At the PBEsol+DMFT level, a (110) slab of CoCr₂Se₄ (C2/m) (10.2 Å film) shows a calculated band-gap energy of 0.00 eV.